Q: What does r2SCAN give for the (010) surface of Pu2Pt (Pnma) (8.2 Å film)?
A: The work function is 2.75 eV.

Task: estimate the r2SCAN result for the (100) surface of TaMo intermetallic (C2/m, No. 12) (7.9 Å thin film).
Answer: work function 3.89 eV

Task: estimate the v2-sregTM result for the (010) surface of MgRh3In2 (Cmmm) (6.7 Å film).
Answer: work function 4.53 eV

Task: estimate the r2SCAN result for the (010) surface of NbCoP (niobium cobalt phosphide) (Pnma, No. 62) (7.1 Å thin film).
Answer: work function 4.37 eV

Task: estimate the r2SCAN result for the (10-10) surface of Mg3RuPd2Sn3 intermetallic (P-62m, No. 189) (6.6 Å thin film).
Answer: work function 4.28 eV

Task: estimate the LDA result for a two-dimensional (2D) nanosheet of TiBi intermetallic (P4/nmm, No. 129) (layer count 3).
Answer: work function 4.57 eV

Q: What does HSE06+D3(BJ) give for a two-dimensional (2D) nanosheet of SbP (R3m, No. 160) (layer count 5) (remark: doubtful)?
A: The work function is 3.93 eV.

Q: What does vdW-DF3-opt2 give for the (101) surface of Ta5W4Zn intermetallic (P4/mmm, No. 123) (12.7 Å thin film)?
A: The work function is 4.21 eV.

Task: estimate the PBEsol result for a slab model of the (100) surface of MgY4In3 intermetallic (~10 Å slab cut parallel to the {110} planes of the cubic parent structure).
Answer: work function 3.69 eV

Task: estimate the PBEsol+SOC result for a slab model of the (0001) surface of Al (~14 Å thick, outermost Al replaced by Ti).
Answer: work function 4.55 eV

Task: estimate the HSE12s result for the (001) surface of TiNb2Ru6Al3 (Immm) (12.9 Å film).
Answer: work function 4.51 eV

Q: What does BEEF-vdW give for the (110) surface of MgCoZn12 (C2/m) (11.7 Å film)?
A: The work function is 4.49 eV.

Task: estimate the r2SCAN result for the (11-20) surface of NbAuAl intermetallic (P-6m2, No. 187) (8.7 Å thin film) (remark: doubtful: the smearing may have much effect on the result).
Answer: work function 4.66 eV

Q: What does PBEsol give for a slab model of the (001) surface of Ba2PdGa2 intermetallic (with a thickness of about 11 Å, orientation given in the ordered crystal's own axes)?
A: The work function is 2.50 eV.

Task: estimate the HSE06 result for the (100) surface of CaPt2Ga2 intermetallic (P4/nmm, No. 129) (4.1 Å thin film).
Answer: work function 3.69 eV

Task: estimate the r2SCAN result for the ordered W0.6Mo0.4 (010) surface (Fmmm, No. 69) (4.5 Å thin film).
Answer: work function 4.56 eV

Q: What does SOGGA give for the (10-11) surface of CaSn2Bi2 intermetallic (R-3m, No. 166) (11.6 Å thin film)?
A: The work function is 4.17 eV.

Q: What does r2SCAN give for the (001) surface of Pt3Ag2 intermetallic (I4/mmm, No. 139) (10.1 Å thin film)?
A: The work function is 4.34 eV.

Task: estimate the HSE06 result for the (110) surface of ZnAl3 (P4/mmm) (8.0 Å film) (remark: doubtful).
Answer: work function 4.50 eV

Q: What does r2SCAN+SOC give for the (110) surface of HfTiTaPd (P4mm) (6.8 Å film)?
A: The work function is 4.22 eV.

Q: What does r2SCAN give for the (010) surface of Pt5Pd4 intermetallic (Immm, No. 71) (4.1 Å thin film)?
A: The work function is 5.07 eV.

Q: What does HSE06 give for the (010) surface of Y6GaTe5 (yttrium gallium telluride) (C2/m, No. 12) (12.8 Å thin film)?
A: The work function is 2.84 eV.

Task: estimate the PBEsol result for the (10-10) surface of Hf3Cu4Si2 (hafnium copper silicide) (P-62m, No. 189) (21.6 Å thin film).
Answer: work function 3.60 eV

Task: estimate the HSE06 result for the (100) surface of LaZnRhGe2 (lanthanum zinc rhodium germanide) (I-4m2, No. 119) (4.2 Å thin film).
Answer: work function 3.59 eV

Q: What does PBEsol give for the (10-10) surface of BaAg2Al intermetallic (P63/mmc, No. 194) (11.9 Å thin film)?
A: The work function is 3.02 eV.

Task: estimate the HISS+SOC result for the (10-10) surface of Ti2RuAl3 intermetallic (P63/mmc, No. 194) (8.8 Å thin film).
Answer: work function 3.86 eV

Q: What does LDA give for the (010) surface of Ti3Ge (titanium germanide) (Cmcm, No. 63) (9.1 Å thin film)?
A: The work function is 4.60 eV.

Task: estimate the PBEsol result for the (110) surface of DyVO4 (I41/amd) (5.0 Å film).
Answer: work function 5.93 eV

Q: What does HSE12s give for the (100) surface of Pd5Zn2Si (palladium zinc silicide) (Pbam, No. 55) (5.4 Å thin film)?
A: The work function is 4.30 eV.

Q: What does PBEsol give for the (110) surface of NiCuAl2 intermetallic (Fm-3m, No. 225) (8.2 Å thin film)?
A: The work function is 4.73 eV.

Task: estimate the r2SCAN result for a slab model of the (100) surface of AgCu4Al2 intermetallic (approximately 8 Å thick, indexed in the ordered unit cell, with Ir on the outermost Ag sites).
Answer: work function 4.36 eV

Task: estimate the LDA result for the (001) surface of Ra2PdO3 (radium palladium oxide) (Immm, No. 71) (13.5 Å thin film).
Answer: work function 2.35 eV